Calculated properties

## Fe2Pd5Pt (space group I4/mmm, tetragonal)
EAM (force field) results
polycrystalline transverse sound velocity: 2.269 km/s
elastic Debye temperature θD: 315.8 K

## Y2Pt10AlGa3 (space group Amm2, orthorhombic)
PET-OMAD-S (machine-learned potential) results
polycrystalline transverse sound velocity: 2.074 km/s
elastic Debye temperature θD: 277.1 K

## Ba4SnGe3O12 (space group P1, triclinic)
SevenNet-0+D3(BJ) (machine-learned potential) results
polycrystalline transverse sound velocity: 2.033 km/s
elastic Debye temperature θD: 260.3 K

## Ti3Ru (space group Immm, orthorhombic)
LDA results
polycrystalline transverse sound velocity: 3.344 km/s
elastic Debye temperature θD: 453.7 K

## Ca2Al3GaB4O14 (space group R3, rhombohedral)
MACE-MPA-0 (machine-learned potential) results
polycrystalline transverse sound velocity: 3.827 km/s
elastic Debye temperature θD: 535.3 K

## Mn2CoNi12 (space group C2/m, monoclinic)
MACE-MPA-0 (machine-learned potential) results
polycrystalline transverse sound velocity: 3.155 km/s
elastic Debye temperature θD: 469.6 K

## Rb5TlCl2Br4 (space group Cm, monoclinic)
PET-OMat-S (machine-learned potential) results
polycrystalline transverse sound velocity: 1.370 km/s
elastic Debye temperature θD: 132.3 K

## KMgSbBr4Cl2 (space group C2, monoclinic)
PBEsol results
polycrystalline transverse sound velocity: 1.300 km/s
elastic Debye temperature θD: 136.0 K

## Cs4Pd2TeSe3 (space group Pm, monoclinic)
PBEsol results
polycrystalline transverse sound velocity: 1.368 km/s
elastic Debye temperature θD: 142.7 K

## Ca2LaInSe3S (space group Pm)
PBEsol results
polycrystalline transverse sound velocity: 2.220 km/s
elastic Debye temperature θD: 247.0 K

## Ag2In2Te3Se (space group C2, monoclinic)
r2SCAN results
polycrystalline transverse sound velocity: 1.564 km/s
elastic Debye temperature θD: 164.2 K

## W2Mo4NbCrC8 (space group Cm, monoclinic)
MACE-MPA-0 (machine-learned potential) results
polycrystalline transverse sound velocity: 4.019 km/s
elastic Debye temperature θD: 615.8 K